Simulation summary

Crystal & Symmetry & Case & Functional & Remark & Result \\
\hline
amorphous InGaZnO4 of low density (4.75 g/cm³) & - & O atom (bonded to 2 In and 1 Ga; 3.37 Å from the defect) at an O vacancy holding one H (charge -1; as H on metal; the missing O was bonded to 2 In and 1 Zn; nearest metals In at 1.4 Å, In at 2.4 Å, Zn at 2.6 Å, Ga at 3.1 Å and In at 3.7 Å) & HSE06 on r2SCAN geometries & such values missed their lab check; a learned potential made the glass; metals trap two of the electrons, and in HSE06 such forms are almost never as stable as charge +1 & quadrupole coupling C_Q of ¹⁷O 5.30 MHz \\
amorphous In-Ga-Zn oxide (In:Ga:Zn = 4:1:1) & - & In atom (with a share of the trapped electrons; neighbours O at 2.12, 2.16, 2.24, 2.46 and 2.51 Å; nearest metal In at 2.81 Å; 3.75 Å from the defect) at interstitial H (charge -1; as a hydroxyl; nearest metals Ga at 2.3 Å, In at 2.4 Å, In at 2.6 Å, Zn at 2.7 Å and In at 2.7 Å) & r2SCAN & not checked against measurements; a learned potential made the glass; metals trap two of the electrons, and in HSE06 such forms are almost never as stable as charge +1; without the cell's charged background, about 0.2 eV higher per unit of positive charge; with the core hole its sign may differ & initial-state In 1s binding-energy shift (relative to its element's mean in the defect-free film) 0.24 eV; initial-state In 1s binding-energy shift (relative to the same atom without the defect) 0.46 eV \\
interstitial C at the Σ = 51 asymmetric grain boundary (1 -4 0)/(-10 -2 7) (48.9°) in bcc-Mo & - & site ranked 104 of 123 from the most stable by a learned potential, 0.81 solute atoms per nm² & r2SCAN & not checked against measurements & segregation energy from its most stable site in bulk Mo (negative if bound) -0.18 eV \\
AlN(0001) with three NH2 and one NH3 per four surface Al atoms & - & reaction NH2* + Hacac → acac* + NH3 (Hacac = acetylacetone (enol)), 1.00 nm² cell & rev-vdW-DF2//r2SCAN+rVV10 & not checked against measurements; the polar slab has an unscreened field & reaction energy (from the separated reactants to the separated products) 0.76 eV \\
amorphous Al2O3 on amorphous SiO2 & - & O atom (bonded to 1 Si at 1.61 Å and 1 Al at 1.74 Å with an angle of 132°; 5.3 Å from the defect's centre; 0.5 Å into the amorphous Al2O3 from the interface) at an O vacancy (charge 0; 0.6 Å into the amorphous Al2O3 from the interface) in a stack & HSE06 & one small model of the interface & intrinsic-atomic-orbital (IAO) charge of O (ground state) -0.92 e \\
Ge(100)-(2×1), with one H on each dimer atom & - & band of the symmetric N-C stretch of CH3 bonded to N (mixed with the rock of CH3 bonded to N; one mode per cell) at the reacting site after the step Ge-H* + SiMe3(NMe2) → Ge-NMe2* + SiHMe3, 1.3 nm² cell & rev-vdW-DF2 & the product may have lower forms & mean length of the stretching bonds 1.457 Å \\
4H-SiC & - & substitutional Gd impurity at the Si site, on the 2a site with 4 C neighbours at a mean 1.88 Å & HSE06 & - & distance from the Gd atom to its nearest neighbour, C (charge +1) 2.24 Å; displacement of the Gd atom from the lattice site (charge +1) 0.24 Å; distance from the Gd atom to its nearest neighbour, C (charge 0) 2.23 Å; displacement of the Gd atom from the lattice site (charge 0) 0.18 Å; distance from the Gd atom to its nearest neighbour, C (charge -1) 2.23 Å; displacement of the Gd atom from the lattice site (charge -1) 0.07 Å \\
bare NiAl(110) surface & - & C atom (bonded to 3 H and C; one of 2 alike) of intact adsorbed acetone, coverage 1.08 per nm² & PBEsol ΔSCF on r2SCAN+rVV10 geometries & its lab check passed, but had no case like this & core-level C 1s binding energy (from the Fermi level, calibrated to one measured line) 284.25 eV \\
α-cristobalite SiO2(101) with 4.9 single silanols per nm² & - & C atom (in a molecule with no bond to the surface; bonded to 3 H and N; one of 8 alike) of intact adsorbed Sn(NMe2)4, coverage 0.61 per nm² & r2SCAN on r2SCAN+rVV10 geometries & - & Bader charge of C (ground state) 0.28 e; Bader charge of C (with the core hole, counting its charge) -0.77 e; adsorbate's gain of Bader electrons with the core hole (which overstates the charge transfer) 0.06; range of the initial-state C 1s shifts over the like atoms (highest less lowest) 0.43 eV \\
CaZnSn & P63mc & r2SCAN structure & r2SCAN + Boltzmann transport with a constant mean free path & this method missed its lab check; the mean Hall coefficient's sign depends on the scattering that is assumed; the bands' parts of the mean Hall coefficient nearly cancel, so unequal scattering could change even its sign & ordinary weak-field Hall coefficient at 295 K (negative if electron-like) (field along a) -0.869 ×10⁻¹⁰ m³/C; ordinary weak-field Hall coefficient at 295 K (negative if electron-like) (field along c) -21.0 ×10⁻¹⁰ m³/C; ordinary weak-field Hall coefficient at 295 K (negative if electron-like) (averaged over directions) -7.57 ×10⁻¹⁰ m³/C \\
Os & P63/mmc & O trapped at a vacancy, vacancies in equilibrium, under 1 bar each of H2O and H2, if no compound forms & PBEsol on rescaled r2SCAN geometries & not checked against measurements & log10 of the solubility in O atoms per host atom (100 °C) -67.7; log10 of the solubility in O atoms per host atom (400 °C) -38.4; log10 of the solubility in O atoms per host atom (800 °C) -24.7 \\
Cu & Fm-3m & B-Cl pair (interstitial B and Cl on Cu's site), 108-site supercell, 1.95 Å apart, sharing no host neighbours, B beside 5 Cu & r2SCAN & not checked against measurements; the lone B has another site of nearly the same energy & binding energy (positive if they attract) -0.158 eV \\
CaHfO3 (perovskite) & - & (001) film at 0% biaxial strain, space group Pnma & r2SCAN+rVV10 & not checked against measurements; functionals give different space groups & effective coordination number of Hf 6; largest displacement of Hf from its ideal site 0.00 Å; largest displacement of O from its ideal site 0.62 Å \\
amorphous HfO2 & - & reaction Hf-O + H2O → Hf-OH + H-O of one molecule with one Hf-O bond, at one 2.2 Å bond picked as typical, with the attacked Hf bonded to 6 O, and the leaving O to 4 Hf at angles of 99°, 102° and 105° to the bond & transition-state theory on r2SCAN+rVV10 & not checked against measurements; a learned potential made the glass; other bonds change too; may be several orders of magnitude too high; the search is unsure in glasses with a metal; rough, as the saddle's unstable mode wasn't resolved; the attacked bond doesn't fully break; a higher saddle may lie on the way; no tunnelling or back reaction & log10 of the rate per bond in s⁻¹ (in equilibrium with the gas at 1 bar, 25 °C) -37.1 \\
SiMe3(OMe) adsorbed on TiN(111), with a full layer of NH in the places of the next N & - & coverage 1.08 per nm², intact & r2SCAN+rVV10 & an idealized termination & shortest nonbonded distance from adsorbate H to surface H 2.04 Å \\
clean (0001) facet of Ru & - & reaction HfCp(NMe2)3 → C11H22HfN3* + H* (by C-H scission; HfCp(NMe2)3 = (cyclopentadienyl)tris(dimethylamido)hafnium) at a full inhibitor layer of methanethiol (bound by MeSH → CH3S* + ½ H2; 6.3 per nm²), less one molecule per cell,, 1.57 nm² cell, gas at 10 Pa & transition-state theory on rev-vdW-DF2//r2SCAN+rVV10 & not checked against measurements; the inhibitors move aside, over an unknown barrier; with estimated vibrations & Arrhenius activation energy of the reaction from the adsorbed state (250 °C) 0.59 eV; log10 of the rate constant of the reaction from the adsorbed state in s⁻¹ (250 °C) 2.7; log10 of the reverse rate constant in s⁻¹ (250 °C) 8.8; log10 of the reaction probability per collision (250 °C) -11.7 \\